{"formula": "CaLaPbSn5", "sg": "Pmm2, orthorhombic", "case": "1/1 superlattice", "xc": "PET-OMat-S (machine-learned potential)", "enthalpy of formation [eV atom⁻¹]": -0.5}